DFT results

When copper chromium disulfide (space group R3m) is calculated with HSE06, the electronic permittivity is 9.16, the refractive index is 3.03, the birefringence is 0.044, the reflectance below the gap is 0.253 and the electronic polarisability is 11.4 Å³ per formula unit.
When Na$_3$Gd(CO$_3$)$_3$ (space group Ama2) is calculated with r2SCAN and HSE06, the electronic permittivity is 2.46, the ionic permittivity is 4.71, the refractive index is 1.57, the birefringence is 0.045, the reflectance below the gap is 0.049 and the electronic polarisability is 15.0 Å³ per formula unit.
When BiAsS$_3$ (space group Pnma) is calculated with r2SCAN and r2SCAN+rVV10, the electronic permittivity is 12.7, the ionic permittivity is 82.8, the refractive index is 3.56, the birefringence is 0.791, the reflectance below the gap is 0.316 and the electronic polarisability is 22.3 Å³ per formula unit.
When Ba$_3$Bi$_2$O$_6$ (space group P-1) is calculated with HSE06, the electronic permittivity is 3.83, the refractive index is 1.96, the birefringence is 0.066, the reflectance below the gap is 0.105 and the electronic polarisability is 26.8 Å³ per formula unit.
We ran r2SCAN+U and HSE06 on MgNiF5 (space group C2/c) and found that its electronic permittivity is 2.43, its ionic permittivity is 5.12, its refractive index is 1.56, its birefringence is 0.076, its reflectance below the gap is 0.048 and its electronic polarisability is 6.19 Å³ per formula unit.
We ran r2SCAN on Tl$_2$Pt$_2$O$_7$ (space group Fd-3m) and found that its electronic permittivity is 8.63, its ionic permittivity is 7.05, its refractive index is 2.94, its birefringence is 0.000, its reflectance below the gap is 0.242 and its electronic polarisability is 22.6 Å³ per formula unit.
When Ba2ScInS5 (space group Cmc21) is calculated with HSE06, the electronic permittivity is 5.29, the refractive index is 2.30, the birefringence is 0.075, the reflectance below the gap is 0.155 and the electronic polarisability is 32.3 Å³ per formula unit.
We ran r2SCAN on NaSm$_3$GeS$_7$ (space group P6$_3$) and found that its electronic permittivity is 6.54, its ionic permittivity is 9.16, its refractive index is 2.56, its birefringence is 0.037, its reflectance below the gap is 0.192 and its electronic polarisability is 40.2 Å³ per formula unit.
We ran r2SCAN and HSE06 on NaPr$_2$OsO$_6$ (space group P2$_1$/c) and found that its electronic permittivity is 4.40, its ionic permittivity is 11.5, its refractive index is 2.10, its birefringence is 0.067, its reflectance below the gap is 0.126 and its electronic polarisability is 16.8 Å³ per formula unit.
When GaAlTe$_3$ (space group Cc) is calculated with r2SCAN and r2SCAN+rVV10, the electronic permittivity is 8.62, the ionic permittivity is 3.03, the refractive index is 2.94, the birefringence is 0.130, the reflectance below the gap is 0.242 and the electronic polarisability is 26.9 Å³ per formula unit.
When CsBr2F (space group P4/mmm) is calculated with HSE06, the electronic permittivity is 3.13, the refractive index is 1.77, the birefringence is 0.673, the reflectance below the gap is 0.077 and the electronic polarisability is 12.8 Å³ per formula unit.
We ran HSE06 on LaBiCu$_2$O$_2$S$_2$ (space group P4mm) and found that its electronic permittivity is 7.53, its refractive index is 2.74, its birefringence is 0.166, its reflectance below the gap is 0.217 and its electronic polarisability is 21.6 Å³ per formula unit.
We ran r2SCAN+U and HSE06 on Sr$_2$CrTaO$_6$ (space group I4/m) and found that its electronic permittivity is 4.43, its ionic permittivity is 17.0, its refractive index is 2.11, its birefringence is 0.010, its reflectance below the gap is 0.127 and its electronic polarisability is 15.6 Å³ per formula unit.
When ZnSnWO$_6$ (space group P-31c) is calculated with r2SCAN, the electronic permittivity is 5.18, the ionic permittivity is 24.2, the refractive index is 2.28, the birefringence is 0.093, the reflectance below the gap is 0.152 and the electronic polarisability is 14.0 Å³ per formula unit.
When SrGe$_3$S$_4$ (space group Pm) is calculated with r2SCAN, the electronic permittivity is 9.72, the ionic permittivity is 13.0, the refractive index is 3.12, the birefringence is 0.451, the reflectance below the gap is 0.264 and the electronic polarisability is 31.8 Å³ per formula unit.
When CsHS$_2$O$_7$ (space group P-1) is calculated with r2SCAN, the electronic permittivity is 2.22, the ionic permittivity is 3.03, the refractive index is 1.49, the birefringence is 0.044, the reflectance below the gap is 0.039 and the electronic polarisability is 12.2 Å³ per formula unit.